Calculated properties

| formula | theory | remark | hopping diffusion barrier in the easiest direction [eV] |
|---|---|---|---|
| a single Cu adatom on Cu(111) under 1.5% of biaxial tension | GGA-PBEsol | not checked against measurements | 0.064 |